Relaxed structures from a DFT study of Ti substituting for W at the coincidence interface of tetragonal WSi2(110) with Ti-terminated TiN(111)

They can include metastable forms and reference structures, such as a clean host or a free molecule. Learned potentials proposed many of the starting structures, and made any amorphous part.

A slab (N27Si48Ti37W23, net moment 5.3 μB), relaxed in r2SCAN with the first 30 atoms held:
135
Lattice="9.0291 0 0 4.4596 7.8509 0 0 0 33.88" pbc="T T F"
N 1.391 0.818 12.52
N 4.408 0.818 12.522
N 7.414 0.821 12.527
N 2.881 3.44 12.522
N 5.901 3.442 12.517
N 8.901 3.417 12.461
N 4.369 6.053 12.527
N 7.361 6.063 12.461
N 10.404 6.063 12.454
Ti 8.886 5.18 13.422
Ti 10.402 2.576 13.632
Ti 7.371 7.783 13.632
Ti 4.413 2.576 13.725
Ti 7.414 2.59 13.675
Ti 5.907 5.179 13.675
Ti 11.871 5.183 13.668
Ti 10.363 7.774 13.668
Ti 13.374 7.792 13.751
Si 8.937 2.497 15.885
Si 11.16 3.834 15.91
Si 6.61 3.855 15.916
Si 6.579 6.549 15.885
Si 11.193 6.523 15.89
Si 8.839 7.822 15.91
W 6.65 1.259 16.034
W 4.373 5.172 16.034
W 8.887 5.18 15.976
W 2.151 1.26 16.056
Si 4.372 2.553 16.194
Si 13.402 7.808 16.215
Ti 4.403 2.571 6.504
Ti 7.401 2.569 6.502
Ti 10.422 2.562 6.503
Ti 5.883 5.178 6.502
Ti 8.899 5.188 6.504
Ti 11.904 5.186 6.503
Ti 7.369 7.808 6.503
Ti 10.382 7.801 6.503
Ti 13.395 7.804 6.501
N 2.901 1.696 7.611
N 5.909 1.693 7.611
N 8.916 1.693 7.607
N 4.383 4.313 7.611
N 7.395 4.312 7.606
N 10.406 4.309 7.604
N 5.869 6.928 7.607
N 8.88 6.932 7.604
N 11.896 6.931 7.609
Ti 1.398 0.821 8.82
Ti 4.408 0.823 8.82
Ti 7.418 0.822 8.826
Ti 2.886 3.438 8.82
Ti 5.894 3.438 8.819
Ti 8.904 3.436 8.802
Ti 4.372 6.056 8.826
Ti 7.379 6.057 8.802
Ti 10.393 6.057 8.802
N 8.891 5.183 10.043
N 4.398 2.567 10.084
N 7.404 2.555 10.064
N 10.416 2.556 10.064
N 5.871 5.187 10.064
N 11.913 5.187 10.065
N 7.36 7.807 10.064
N 10.388 7.808 10.065
N 13.386 7.799 10.071
Ti 2.906 1.699 11.334
Ti 5.899 1.695 11.348
Ti 8.918 1.697 11.312
Ti 4.381 4.303 11.348
Ti 7.373 4.299 11.268
Ti 10.421 4.304 11.269
Ti 5.874 6.928 11.312
Ti 8.883 6.947 11.269
Ti 11.881 6.923 11.316
Si 5.532 0.598 18.244
Si 7.78 1.913 18.243
Si 3.246 4.527 18.244
Si 7.771 4.531 18.206
Si 5.499 5.831 18.243
Si 10.004 5.831 18.202
Si 1.035 0.61 18.313
Si 3.251 1.9 18.305
W 5.529 3.226 18.281
W 10.025 3.222 18.251
W 7.747 7.137 18.251
W 12.244 7.134 18.284
W 2.142 1.255 20.54
W 6.656 1.255 20.532
Si 4.399 2.568 20.549
Si 8.911 2.569 20.523
Si 6.638 3.872 20.539
Si 11.144 3.869 20.521
W 4.372 5.18 20.532
W 8.887 5.18 20.541
Si 6.628 6.49 20.523
Si 11.134 6.488 20.542
Si 8.862 7.791 20.521
Si 13.374 7.792 20.548
Si 1.024 0.604 22.823
Si 5.536 0.606 22.8
Si 3.26 1.905 22.824
Si 7.776 1.903 22.801
W 5.519 3.22 22.795
W 10.036 3.204 22.802
Si 3.254 4.527 22.8
Si 7.767 4.528 22.811
Si 5.489 5.833 22.801
Si 10.006 5.832 22.812
W 12.254 7.14 22.795
W 7.737 7.155 22.802
W 6.656 1.255 25.044
W 4.372 5.18 25.044
Ti 2.142 1.254 25.133
Si 4.389 2.563 25.1
Si 8.9 2.573 25.082
Si 6.629 3.866 25.093
Si 11.147 3.88 25.082
W 8.886 5.18 25.052
Si 6.626 6.48 25.082
Si 11.144 6.494 25.093
Si 8.873 7.787 25.082
Si 13.384 7.798 25.1
W 5.519 3.22 27.224
W 10.044 3.191 27.198
W 12.254 7.14 27.224
W 7.729 7.169 27.198
Si 5.57 0.628 27.382
Si 7.743 1.881 27.382
Si 3.29 4.545 27.382
Si 7.804 4.55 27.395
Si 5.453 5.816 27.382
Si 9.969 5.81 27.396
Si 1.046 0.617 27.484
Si 3.238 1.893 27.483

A slab (N27Si48Ti37W23, net moment 5.3 μB), relaxed in r2SCAN with the first 30 atoms held:
135
Lattice="9.0291 0 0 4.4596 7.8509 0 0 0 33.88" pbc="T T F"
N 1.391 0.818 12.52
N 4.408 0.818 12.522
N 7.414 0.821 12.527
N 2.881 3.44 12.522
N 5.901 3.442 12.517
N 8.901 3.417 12.461
N 4.369 6.053 12.527
N 7.361 6.063 12.461
N 10.404 6.063 12.454
Ti 8.886 5.18 13.422
Ti 10.402 2.576 13.632
Ti 7.371 7.783 13.632
Ti 4.413 2.576 13.725
Ti 7.414 2.59 13.675
Ti 5.907 5.179 13.675
Ti 11.871 5.183 13.668
Ti 10.363 7.774 13.668
Ti 13.374 7.792 13.751
Si 8.937 2.497 15.885
Si 11.16 3.834 15.91
Si 6.61 3.855 15.916
Si 6.579 6.549 15.885
Si 11.193 6.523 15.89
Si 8.839 7.822 15.91
W 6.65 1.259 16.034
W 4.373 5.172 16.034
W 8.887 5.18 15.976
W 2.151 1.26 16.056
Si 4.372 2.553 16.194
Si 13.402 7.808 16.215
Ti 4.426 0.857 4.437
Ti 4.401 2.518 6.529
Ti 7.383 2.554 6.476
Ti 10.443 2.555 6.478
Ti 5.884 5.181 6.487
Ti 8.894 5.209 6.479
Ti 11.907 5.181 6.487
Ti 7.419 7.834 6.522
Ti 10.338 7.835 6.523
Ti 13.39 7.806 6.485
N 2.895 1.698 7.647
N 5.913 1.699 7.649
N 8.918 1.7 7.583
N 4.385 4.327 7.601
N 7.399 4.307 7.581
N 10.4 4.308 7.58
N 5.857 6.923 7.594
N 8.882 6.926 7.64
N 11.906 6.923 7.597
Ti 1.387 0.818 8.813
Ti 7.429 0.82 8.819
Ti 2.882 3.45 8.815
Ti 8.904 3.435 8.785
Ti 5.897 3.45 8.815
Ti 7.37 6.049 8.795
Ti 10.402 6.049 8.796
Ti 4.372 6.056 8.818
Ti 4.408 0.821 8.88
N 8.892 5.181 10.037
N 4.398 2.574 10.09
N 7.405 2.556 10.058
N 10.415 2.556 10.058
N 5.872 5.187 10.063
N 11.912 5.188 10.064
N 7.354 7.804 10.069
N 10.394 7.805 10.07
N 13.387 7.8 10.071
Ti 2.902 1.701 11.338
Ti 8.918 1.699 11.309
Ti 4.381 4.301 11.342
Ti 7.374 4.298 11.266
Ti 10.419 4.303 11.267
Ti 5.876 6.929 11.305
Ti 8.883 6.943 11.271
Ti 11.877 6.923 11.309
Ti 5.902 1.697 11.352
Si 5.533 0.597 18.247
Si 7.779 1.912 18.246
Si 3.245 4.527 18.247
Si 7.77 4.53 18.205
Si 5.498 5.831 18.246
Si 10.004 5.83 18.205
W 7.745 7.139 18.25
Si 1.036 0.61 18.314
Si 3.251 1.9 18.303
W 5.529 3.226 18.279
W 10.026 3.22 18.25
W 12.243 7.134 18.28
W 6.66 1.248 20.526
W 2.143 1.255 20.547
Si 4.404 2.571 20.547
Si 8.909 2.574 20.523
Si 6.636 3.87 20.542
Si 11.14 3.87 20.52
W 4.368 5.186 20.527
W 8.885 5.179 20.528
Si 6.632 6.487 20.523
Si 11.133 6.487 20.543
Si 8.861 7.787 20.52
Si 13.371 7.79 20.547
Si 1.026 0.605 22.807
Si 5.534 0.609 22.796
Si 3.273 1.912 22.833
Si 7.771 1.912 22.797
W 5.515 3.218 22.777
W 10.028 3.216 22.794
Si 3.256 4.522 22.796
Si 7.759 4.524 22.823
Si 5.494 5.824 22.797
Si 9.996 5.826 22.799
W 7.743 7.143 22.794
W 12.256 7.141 22.816
W 6.65 1.264 25.046
W 4.377 5.17 25.046
W 2.162 1.266 25.065
Si 8.912 2.566 25.072
Si 11.143 3.868 25.073
W 8.865 5.167 25.064
Si 6.627 6.493 25.072
Si 11.136 6.489 25.096
Si 8.86 7.791 25.072
Si 13.378 7.794 25.097
Si 4.436 2.59 25.157
Si 6.593 3.845 25.155
W 10.028 3.217 27.213
W 7.743 7.142 27.213
W 12.257 7.142 27.219
Si 5.575 0.576 27.305
Si 7.78 1.859 27.305
Si 3.247 4.574 27.305
Si 5.453 5.857 27.305
Si 1.063 0.627 27.4
Si 3.233 1.889 27.362
Si 7.794 4.545 27.361
Si 9.963 5.807 27.4

A slab (N27Si48Ti37W23, net moment 0.8 μB), relaxed in r2SCAN with the first 30 atoms held:
135
Lattice="9.0291 0 0 4.4596 7.8509 0 0 0 33.88" pbc="T T F"
N 1.391 0.818 12.52
N 4.408 0.818 12.522
N 7.414 0.821 12.527
N 2.881 3.44 12.522
N 5.901 3.442 12.517
N 8.901 3.417 12.461
N 4.369 6.053 12.527
N 7.361 6.063 12.461
N 10.404 6.063 12.454
Ti 8.886 5.18 13.422
Ti 10.402 2.576 13.632
Ti 7.371 7.783 13.632
Ti 4.413 2.576 13.725
Ti 7.414 2.59 13.675
Ti 5.907 5.179 13.675
Ti 11.871 5.183 13.668
Ti 10.363 7.774 13.668
Ti 13.374 7.792 13.751
Si 8.937 2.497 15.885
Si 11.16 3.834 15.91
Si 6.61 3.855 15.916
Si 6.579 6.549 15.885
Si 11.193 6.523 15.89
Si 8.839 7.822 15.91
W 6.65 1.259 16.034
W 4.373 5.172 16.034
W 8.887 5.18 15.976
W 2.151 1.26 16.056
Si 4.372 2.553 16.194
Si 13.402 7.808 16.215
Ti 4.432 0.871 4.437
Ti 4.401 2.52 6.536
Ti 7.376 2.549 6.469
Ti 10.449 2.551 6.471
Ti 5.883 5.181 6.49
Ti 8.894 5.216 6.473
Ti 11.907 5.181 6.49
Ti 7.415 7.832 6.527
Ti 10.34 7.835 6.529
Ti 13.389 7.805 6.488
N 2.895 1.697 7.649
N 8.917 1.699 7.581
N 4.385 4.328 7.601
N 7.399 4.307 7.579
N 10.4 4.308 7.578
N 5.857 6.923 7.593
N 8.882 6.927 7.64
N 11.906 6.923 7.596
N 5.912 1.698 7.652
Ti 1.389 0.818 8.815
Ti 7.427 0.819 8.821
Ti 2.883 3.449 8.816
Ti 5.896 3.449 8.817
Ti 8.904 3.436 8.778
Ti 4.373 6.057 8.82
Ti 7.37 6.051 8.796
Ti 10.401 6.051 8.797
Ti 4.408 0.821 8.875
N 8.891 5.18 10.036
N 4.398 2.574 10.091
N 7.406 2.557 10.056
N 10.414 2.557 10.056
N 5.872 5.187 10.064
N 11.912 5.188 10.065
N 7.354 7.804 10.07
N 10.394 7.805 10.07
N 13.387 7.8 10.072
Ti 2.903 1.701 11.338
Ti 8.918 1.699 11.307
Ti 4.38 4.302 11.344
Ti 7.375 4.298 11.264
Ti 10.418 4.303 11.265
Ti 5.876 6.929 11.307
Ti 8.883 6.943 11.271
Ti 11.878 6.923 11.311
Ti 5.902 1.697 11.352
Si 5.533 0.597 18.247
Si 7.779 1.912 18.246
Si 3.245 4.527 18.247
Si 7.77 4.53 18.205
Si 5.498 5.831 18.246
Si 10.004 5.83 18.205
Si 1.036 0.61 18.314
Si 3.251 1.9 18.304
W 5.529 3.226 18.279
W 10.026 3.22 18.25
W 7.745 7.139 18.25
W 12.243 7.134 18.28
W 6.659 1.248 20.526
W 2.143 1.255 20.547
Si 4.403 2.571 20.547
Si 8.909 2.574 20.523
Si 6.636 3.87 20.542
Si 11.14 3.87 20.52
W 4.368 5.186 20.526
W 8.885 5.179 20.528
Si 6.632 6.487 20.523
Si 11.133 6.487 20.543
Si 8.861 7.787 20.52
Si 13.371 7.79 20.546
Si 1.026 0.605 22.807
Si 5.533 0.609 22.796
Si 3.273 1.913 22.833
Si 7.771 1.912 22.797
W 5.515 3.218 22.777
W 10.028 3.216 22.794
Si 3.256 4.522 22.796
Si 7.759 4.524 22.823
Si 5.494 5.824 22.797
Si 9.996 5.826 22.799
W 7.743 7.143 22.794
W 12.256 7.141 22.816
W 6.65 1.264 25.046
W 4.377 5.17 25.046
W 2.162 1.266 25.065
Si 8.912 2.566 25.072
Si 11.143 3.868 25.073
W 8.865 5.167 25.064
Si 6.627 6.493 25.072
Si 11.136 6.489 25.096
Si 8.86 7.791 25.073
Si 13.378 7.794 25.097
Si 4.436 2.59 25.157
Si 6.592 3.845 25.155
W 10.027 3.217 27.213
W 7.743 7.142 27.213
W 12.257 7.141 27.219
Si 5.575 0.575 27.305
Si 7.779 1.859 27.305
Si 3.247 4.574 27.305
Si 5.453 5.857 27.305
Si 1.063 0.626 27.4
Si 3.232 1.889 27.362
Si 7.795 4.545 27.361
Si 9.963 5.806 27.399
